- Ni$_2$AuCu$_8$, thin film exposing the (001) face, thickness ≈ 11 Å, indices referred to the ordered cell, Li substituted for the outermost Cu: HSE03 density of states within about 0.2 eV of the Fermi energy 0.305 states/eV per atom